First-principles data

Formula; Case; Method; Remark; Result
substitutional N at the O site in amorphous InGaZnO4 quenched at 270 K/ps; at an O site originally bonded to Ga at 1.83 Å, Ga at 1.99 Å, In at 2.21 Å, In at 2.45 Å; HSE06 (relaxed in HSE06); "a learned potential made the glass; not checked against measurements, and a related check on crystals missed; one site in one model; may include the glass's own relaxation"; effective correlation energy U -0.15 eV
amorphous SiO2 with 4.1×10¹⁴ OH/cm²; "reaction O-[C5H13O2Si]* + HfI4 → O-HfI3* + [C5H13O2Si]I at a full inhibitor layer of trimethoxy(propyl)silane (bound by Si(nPr)(OMe)3 + H* → SiC5H13O2* + CH4O; 2.8 per nm²), 1.45 nm² cell"; optB88-vdW//r2SCAN+rVV10; "not checked against measurements; a higher saddle may lie on the way; an unconfirmed saddle; one patch of a glass that a learned potential made; the slab has a lower form"; "transition-state energy (relative to the separated reactants) 2.47 eV; activation barrier (from the adsorbed state) 3.14 eV"